Computed values

At the MACE-MPA-0 (machine-learned potential) level, gallium tantalate (Cmmm) shows an atomic volume of 11.3 Å3/atom.
At the PET-OMat-S (machine-learned potential) level, PtTa (Cmcm) shows an E_f of -0.59 eV atom⁻¹.